compound  space group  case  method  result
Si$_2$C$_3$  Imma, No. 74  ε$_{biax}$ = +2.4% in the (010) plane  rVV10  strain-induced change in total energy 21.80 meV atom⁻¹; direction-averaged in-plane stress σ$_{ip}$ (positive for tension) 12.20 GPa
Co$_2$Zr$_2$HfSc$_2$  P1, No. 1  +2% [100] uniaxial strain  r2SCAN  strain-induced change in total energy 2.549 meV atom⁻¹; applied uniaxial stress (σ > 0 for tension) 1.918 GPa
GaIn$_7$P$_2$As$_6$  Pmm2, No. 25  +2% (001) biaxial strain, out-of-plane dimension fixed  PBEsol  strain-induced change in total energy 8.162 meV atom⁻¹; direction-averaged in-plane stress σ$_{ip}$ (positive for tension) 2.363 GPa
ordered Bi$_2$Se$_{1.5}$Te$_{1.5}$  R3m, No. 160  +2.4% [11-20] uniaxial strain  r2SCAN+D3(BJ)  strain-induced change in total energy 3.257 meV atom⁻¹; applied uniaxial stress (σ > 0 for tension) 1.365 GPa